Formula & Symmetry & Case & Method & Remark & Result \\
\hline
PbSrRu2O6 (lead strontium ruthenium oxide) & Fm-3m & P = 3 GPa & GGA-PBEsol & doubtful: the k-mesh, or the interpolation on it, may be too coarse & density of states within about 0.2 eV of the Fermi level 0.508 states/eV per atom; largest spin moment on one atom 1.110 μB \\
SrTiN2 (strontium titanium nitride) & P4/nmm & P = 20 GPa & r²SCAN & doubtful & electron effective mass 0.23 electron masses \\